r2SCAN meta-GGA predicts that tetragonal AsGeHf (P4/nmm) has a density of 9.775 g/cm3, a mean nearest-neighbour distance of 2.694 Å, a lattice parameter along the a axis of 3.658 Å, a c of 8.278 Å and a ⟨d⟩ from the Hf site to its 9 NNs of 2.825 Å.